DFT results

compound	space group	case	functional	magnetic moment [μB/atom]
Ti$_2$NbVO$_8$	Cm	+2% (001) biaxial strain, out-of-plane dimension fixed	PBEsol	0.17
MnZnS2	Cm	-	PBEsol+U	0.00